Calculated properties

* carbon interstitial at the asymmetric Σ33 grain boundary (-2 -13 5)/(-3 -3 2) in body-centered cubic molybdenum, 33.6° misorientation, site ranked 1 of 76 by stability with a machine-learned interatomic potential (1 = most stable), 0.72 solute atoms/nm²: r²SCAN + Landauer transport (remark: this method missed its lab check on pure metals' clean boundaries) change in specific resistance relative to the clean grain boundary 0.042 fΩ m², Sharvin-corrected specific resistance 0.880 fΩ m², mean electron reflectivity seen from the (-2 -13 5) grain 52.0 %, mean electron reflectivity seen from the (-3 -3 2) grain 51.3 %, conductance per area from the Landauer formula 0.5871 ×10¹⁵ S/m²
* S-on-Mo substitutional defect at a C11b MoSi2 (112)/[1-10] symmetric tilt boundary, solute coverage 1.22 atoms/nm²: r²SCAN + Landauer transport (remark: this method missed its lab check on pure metals' clean boundaries; may not be converged; sensitive to the cell, as the crystal has few channels) change in specific resistance relative to the clean grain boundary 6.3 fΩ m², Sharvin-corrected specific resistance 21.2 fΩ m², 1 − T̄ (T̄ = mean electron transmission probability) 73.3 %, conductance per area from the Landauer formula 0.03466 ×10¹⁵ S/m²